Simulation summary

## the gas-phase ligand exchange Ir(acac)(CO)2 + TiCl4 → IrCl(CO)2 + Ti(acac)Cl3, acac: acetylacetonate
PW6B95-D3(BJ)//ωB97X-D3(BJ) results
remark: not checked against measurements
ΔH<sub>TS</sub> (298 K, singlet, step 2 of 2, vs. separated reactants): -46.3 kJ mol⁻¹